DFT results

Within DFT-PBEsol, the (001) surface of Mg3Zn9Al2 [Immm] (11.7 Å film) is found to have a vacuum work function of 3.95 eV.
When AgGaTe2 (I-42d) is measured, the formation enthalpy is -140.2 kJ/mol. Within PET-MAD-S 1.6 (machine-learned potential), AgGaTe2 (silver gallium telluride) [R3m, no. 160] is found to have a formation energy of -0.26 eV atom⁻¹.